## zinc-blende InP, oxygen at an interstitial site, neutral charge state
DFT-PBEsol results
nearest-neighbor O–P distance: 1.59 Å
nearest-neighbor O–In distance: 2.10 Å
d(O–In) for the 2nd closest In atom: 2.91 Å
d(O–P) for the 2nd closest P atom: 3.28 Å
interatomic distance r(O–P) to the 3rd closest P atom: 3.32 Å